Computed values

Ge5N8Sn (Pm, #6), neutral interstitial tin (Sn_i), 28-atom cell, μi = μi(pure element); PET-OMat-S (machine-learned potential); energy of formation 3.05 eV
NbSe4W (P-6m2, #187), antimony on the tungsten site (Sb_W), substituted fraction x = 1/4; PBE+D3(BJ) (remark: doubtful); density of states within about 0.4 eV of the Fermi energy 0.536 states/eV per atom